1. BaSrLa2Au4Sn4 in #12: r2SCAN (remark: doubtful: the cell and its end members may not have kept one structure) energy of mixing from BaLaAu2Sn2 and SrLaAu2Sn2 in the P-3m1 structure 2.828 meV/atom